Computed values

SrLaO4 [Cm] by HISS => DOS within ~0.2 eV of E_F 0.736 states/eV per atom
Ta5W4Zn [P4/mmm] by vdW-DF3-opt2 => DOS within ~0.2 eV of E_F 0.694 states/eV per atom
In2BiTe(001) slab [Cmcm], slab thickness = 15.3 Å by r2SCAN+D4 => DOS within ~0.2 eV of E_F 0.232 states/eV per atom
MgLaNiAl, (110) slab, approximately 8 Å thick, indexed in the ordered unit cell, with Tl on the outermost Al sites by r²SCAN => DOS within ~0.2 eV of E_F 0.781 states/eV per atom
Mn2Ga2Sn(0001) slab [P-3m1], slab thickness = 5.0 Å by PBEsol+SOC => DOS within ~0.2 eV of E_F 0.829 states/eV per atom, maximum atom-resolved spin moment 3.449 μB, maximum on-site orbital magnetic moment (absolute value) 0.030 μB
ZrCuGa [Pnma], (100) surface, 6.5 Å film by r2SCAN+SOC => DOS within ~0.2 eV of E_F 0.916 states/eV per atom
Co2Sb3(10-11) slab [R-3c], slab thickness = 5.2 Å by r²SCAN => DOS within ~0.2 eV of E_F 1.002 states/eV per atom
Ta2Nb2Ru [I4/mmm] by r2SCAN+SOC => DOS within ~0.2 eV of E_F 0.581 states/eV per atom
TaNi [P4/nmm], (001) surface, 17.3 Å film by HISS+SOC => DOS within ~0.2 eV of E_F 0.431 states/eV per atom
Ti2Ge(101) slab [I4/mcm], slab thickness = 7.8 Å by HSE06 => DOS within ~0.2 eV of E_F 0.470 states/eV per atom
V2WB6(10-10) slab [P6/mmm], slab thickness = 13.6 Å by PBEsol (remark: doubtful) => DOS within ~0.2 eV of E_F 0.416 states/eV per atom
BaIrNiSi2 [I-4m2] by HSE06 => DOS within ~0.2 eV of E_F 0.394 states/eV per atom
ScZrS(100) slab [P4/nmm], slab thickness = 5.4 Å by r2SCAN+SOC => DOS within ~0.2 eV of E_F 0.745 states/eV per atom
BaCa2Mg(110) slab [P4mm], slab thickness = 5.8 Å by r²SCAN (remark: doubtful) => DOS within ~0.2 eV of E_F 1.121 states/eV per atom
MgV2Ir3(110) slab [P4/mmm], slab thickness = 9.9 Å by PBEsol => DOS within ~0.2 eV of E_F 0.885 states/eV per atom
CaPb(110) slab [P4/mmm], slab thickness = 5.0 Å by SOGGA => DOS within ~0.2 eV of E_F 0.577 states/eV per atom